First-principles data

With ωB97X-D3(BJ), we obtain for the vapor-phase conversion of Rh(CH3)F5 and Al(CH3)3 into Rh(CH3)2F4 and Al(CH3)2F by exchange of ligands (remark: a species has a lower, rearranged form; a species is a high-lying quartet, not what would really form) a r(Rh–F) of the reacting bond in the first reactant of 1.86 Å, a Mayer bond order of the first reactant's reacting rhodium–fluorine bond of 0.84 and a Hirshfeld charge q_Rh in reactant 1 of 0.90 e.